Computed values

NaSn(HPO4)F (Pnma) | HSE06 hybrid DFT | calculated least direct gap 4.96 eV
Hf$_{3}$ZnO (hafnium zinc oxide) (Cmcm) | r2SCAN+rVV10 | calculated band gap 0.00 eV